First-principles data

With r²SCAN+rVV10 shifted to the HSE06 gap, we obtain for BaCuScTeSe2 [Cmcm] a computed absorption onset energy minus bandgap of 0.97 eV, a threshold energy for direct absorption of 10 per micrometer of 2.42 eV, a direct absorption coefficient at 589 nm of 2.0 per μm and a theoretical maximum power conversion efficiency of a 0.5 μm thick solar cell from direct absorption of 17.2 %. With r²SCAN shifted to the HSE06 gap, we obtain for SrAgSF [P4/nmm] a computed absorption onset energy minus bandgap of 0.03 eV, a threshold energy for direct absorption of 10 per micrometer of 3.91 eV, a direct absorption coefficient at 589 nm of 0.00 per μm and a theoretical maximum power conversion efficiency of a 0.5 μm thick solar cell from direct absorption of 14.9 %. Calculations on La2CoPdO6 [R-3] with r²SCAN+U shifted to the HSE06 gap yield a computed absorption onset energy minus bandgap of 0.16 eV, a threshold energy for direct absorption of 10 per micrometer of 2.68 eV, a direct absorption coefficient at 589 nm of 0.00 per μm and a theoretical maximum power conversion efficiency of a 0.5 μm thick solar cell from direct absorption of 11.6 %. With r²SCAN+rVV10 shifted to the HSE06 gap, we obtain for Li2SrThSe4 [P2/m] a computed absorption onset energy minus bandgap of 0.78 eV, a threshold energy for direct absorption of 10 per micrometer of 3.45 eV, a direct absorption coefficient at 589 nm of 0.00 per μm and a theoretical maximum power conversion efficiency of a 0.5 μm thick solar cell from direct absorption of 4.4 %. With r²SCAN+rVV10 shifted to the HSE06 gap, we obtain for Sr2ZnZrSe5 [Cmc21] a computed absorption onset energy minus bandgap of 0.42 eV, a threshold energy for direct absorption of 10 per micrometer of 2.71 eV, a direct absorption coefficient at 589 nm of 3.2 per μm and a theoretical maximum power conversion efficiency of a 0.5 μm thick solar cell from direct absorption of 22.2 %. With r²SCAN+rVV10 shifted to the HSE06 gap, we obtain for Tl2US3 [P21/m] a computed absorption onset energy minus bandgap of 0.11 eV, a threshold energy for direct absorption of 10 per micrometer of 3.01 eV, a direct absorption coefficient at 589 nm of 0.00 per μm and a theoretical maximum power conversion efficiency of a 0.5 μm thick solar cell from direct absorption of 15.8 %. Calculations on CuMn3Cl8 [C2/m] with r²SCAN+U+rVV10 shifted to the HSE06 gap yield a computed absorption onset energy minus bandgap of 0.31 eV, a threshold energy for direct absorption of 10 per micrometer of 3.55 eV, a direct absorption coefficient at 589 nm of 3.0 per μm and a theoretical maximum power conversion efficiency of a 0.5 μm thick solar cell from direct absorption of 17.5 %. With r²SCAN+U shifted to the HSE06 gap, we obtain for BaSn2VF8 [P-1] a computed absorption onset energy minus bandgap of 0.29 eV, a threshold energy for direct absorption of 10 per micrometer of 3.92 eV, a direct absorption coefficient at 589 nm of 0.031 per μm and a theoretical maximum power conversion efficiency of a 0.5 μm thick solar cell from direct absorption of 10.8 %. With r²SCAN shifted to the HSE06 gap, we obtain for Sr2ZnZrS5 [Cmc21] a computed absorption onset energy minus bandgap of 0.46 eV, a threshold energy for direct absorption of 10 per micrometer of 3.32 eV, a direct absorption coefficient at 589 nm of 0.44 per μm and a theoretical maximum power conversion efficiency of a 0.5 μm thick solar cell from direct absorption of 15.5 %. Calculations on CsYPuBr6 [P-31c] with r²SCAN+rVV10 shifted to the HSE06 gap yield a computed absorption onset energy minus bandgap of 0.02 eV, a threshold energy for direct absorption of 10 per micrometer of 1.77 eV, a direct absorption coefficient at 589 nm of 3.0 per μm and a theoretical maximum power conversion efficiency of a 0.5 μm thick solar cell from direct absorption of 24.7 %. With r²SCAN+rVV10 shifted to the HSE06 gap, we obtain for Y7PtBr12 [R-3] a computed absorption onset energy minus bandgap of 0.28 eV, a threshold energy for direct absorption of 10 per micrometer of 1.28 eV, a direct absorption coefficient at 589 nm of 20 per μm and a theoretical maximum power conversion efficiency of a 0.5 μm thick solar cell from direct absorption of 12.7 %. With r²SCAN shifted to the HSE06 gap, we obtain for Ga2AlCrSe6 [C2/c] a computed absorption onset energy minus bandgap of 0.27 eV, a threshold energy for direct absorption of 10 per micrometer of 2.24 eV, a direct absorption coefficient at 589 nm of 9.3 per μm and a theoretical maximum power conversion efficiency of a 0.5 μm thick solar cell from direct absorption of 23.9 %.